Simulation summary

AM05 predicts that Cd4Hg2MgZnTe8 (space group P1, triclinic) (remark: doubtful: it includes the strain energy of another functional's geometry) has an energy of mixing from Cd2HgZnTe4 and Cd2HgMgTe4 in the Cm structure of 0.523 meV/atom.